Calculated properties

Within DFT (r2SCAN), the (114) surface of Mo5B3 in I4/mcm is found to have an E_surf of 3.2 J m-2.
Within DFT (r2SCAN), the (131) surface of Hf2Si in Fddd is found to have an E_surf of 2.3 J m-2.
Within DFT (r2SCAN), B1 YN(100) surface is found to have an E_surf of 1.1 J m-2.
Within r²SCAN+rVV10, Ba2Bi(110) surface in I4/mmm is found to have an E_surf of 0.6 J m-2.